Q: What does r2SCAN+U give for zincblende CoO?
A: The largest spin moment within a sphere is 2.44 μB.
Experiment gives CoO (rock salt, Fm-3m) an ordered moment of 3.8 μB (for Co).

Q: What does r2SCAN+rVV10 give for Ba2Sb3 (No. 14)?
A: The bulk modulus is 32 GPa.

Task: estimate the r2SCAN+rVV10 result for MgIn6Br8 (R-3).
Answer: energy above hull 45 meV/atom, cohesive energy 2.86 eV/atom and density 4.56 g/cm³

Task: estimate the r2SCAN+rVV10 result for Ba3YScS6 (No. 167).
Answer: elastic constant (C11) 96.9 GPa, elastic constant (C12) 35.4 GPa, elastic constant (C13) 27.8 GPa, elastic constant (C33) 130 GPa, elastic constant (C44) 32.4 GPa and elastic constant (C14) 3.3 GPa